Computed values

* rhombohedral Ca2O8SrV2 (space group R-3): DFT (r2SCAN) mass per unit volume 3.89 g/cm3, formation energy ΔEcp relative to the most competing phases -23 meV/atom, crystal binding energy relative to isolated atoms 6.04 eV per atom
* monoclinic IOSc (space group C2/m): r²SCAN+D4 mass per unit volume 4.61 g/cm3, formation energy ΔEcp relative to the most competing phases -18 meV/atom
* triclinic F8SbTl (space group P-1): optB86b-vdW mass per unit volume 5.54 g/cm3, formation energy ΔEcp relative to the most competing phases 13 meV/atom
* orthorhombic Ga3Ir (space group Cmcm): DFT (r2SCAN) mass per unit volume 10.38 g/cm3, formation energy ΔEcp relative to the most competing phases 21 meV/atom, crystal binding energy relative to isolated atoms 4.30 eV per atom, electronic DOS g(EF) 0.30 per eV per atom
* monoclinic CLa2O2 (space group C2/m): r²SCAN+rVV10 mass per unit volume 6.44 g/cm3, crystal binding energy relative to isolated atoms 6.96 eV per atom, electronic DOS g(EF) 0.189 per eV per atom
* LiSbO3 (space group Pnna): DFT (r2SCAN) mass per unit volume 5.40 g/cm3, formation energy ΔEcp relative to the most competing phases -51 meV/atom, crystal binding energy relative to isolated atoms 4.35 eV per atom
* trigonal I6PbTh (space group P-31c): r²SCAN+rVV10 mass per unit volume 5.48 g/cm3, formation energy ΔEcp relative to the most competing phases 5 meV/atom, crystal binding energy relative to isolated atoms 3.42 eV per atom
* tetragonal AgCl4CuZn (space group I-4): DFT (r2SCAN) mass per unit volume 3.77 g/cm3, formation energy ΔEcp relative to the most competing phases 25 meV/atom, crystal binding energy relative to isolated atoms 2.82 eV per atom
* tetragonal PRu2SiTh (space group P4/mmm): DFT (r2SCAN) mass per unit volume 9.69 g/cm3, formation energy ΔEcp relative to the most competing phases 10 meV/atom, crystal binding energy relative to isolated atoms 6.38 eV per atom, electronic DOS g(EF) 0.44 per eV per atom
* orthorhombic CdCl4Li2 (space group Cmmm): DFT (r2SCAN) mass per unit volume 3.06 g/cm3, formation energy ΔEcp relative to the most competing phases 15 meV/atom, crystal binding energy relative to isolated atoms 3.10 eV per atom
* monoclinic F4K2Pt (space group C2/m): r²SCAN+rVV10 mass per unit volume 4.96 g/cm3, formation energy ΔEcp relative to the most competing phases 69 meV/atom, crystal binding energy relative to isolated atoms 3.98 eV per atom
* HoNi4Sb2 (space group P42/mnm): DFT (r2SCAN) mass per unit volume 9.58 g/cm3, formation energy ΔEcp relative to the most competing phases 96 meV/atom, electronic DOS g(EF) 0.61 per eV per atom